First-principles data

Ru3Al5 in P4/mmm by r2SCAN → theoretical Eg 0.00 eV
MnFe5Ni4 in No. 47 by HSE06 → theoretical Eg 0.00 eV